Calculated properties

Formula, Case, Theory, Result
cubic diamond (C), "point defect Cd_C, charge 0, spin 1, about C3v symmetry, nucleus: C with 4 C at 1.52 to 1.54 Å, 3.68 Å from the atom with the most spin, mean of 6 alike", PBEsol on HSE06 geometries, ¹³C Fermi contact term a 3.01 MHz; dipolar ¹³C hyperfine coupling constant T (A∥ = a_iso + 2T) 0.76 MHz; Voronoi atomic spin population ρ 0.010 electrons
4H-SiC, "Ti_Si-C_Si, 4H polytype, charge -1, spin 1/2, on the quasi-cubic site of Si and the quasi-cubic site of Si, about C1 symmetry, nucleus: C with 4 C at 1.60 to 1.68 Å, part of the defect, 3.1 Å from the atom with the most spin", HSE06, ¹³C Fermi contact term a 57.1 MHz; dipolar ¹³C hyperfine coupling constant T (A∥ = a_iso + 2T) 1.97 MHz; Voronoi atomic spin population ρ 0.022 electrons; site-projected net spin of s character (PAW sphere) 0.008 electrons; p contribution to the site's PAW-sphere spin magnetisation 0.011 electrons